KNaAsH (P3m1) by HISS -> lowest optical phonon at the zone centre (negative if imaginary) 59.86 cm⁻¹
BeZnSi2As4 (I-4) by PET-MAD-S 1.6 (machine-learned potential) -> lowest optical phonon at the zone centre (negative if imaginary) 103.7 cm⁻¹
orthorhombic BeHg$_4$STe$_4$ (Imm2) by PET-MAD-S 1.6 (machine-learned potential) -> lowest optical phonon at the zone centre (negative if imaginary) -134.5 cm⁻¹
SnCdSeTe (P63mc) by rVV10 -> lowest optical phonon at the zone centre (negative if imaginary) 12.05 cm⁻¹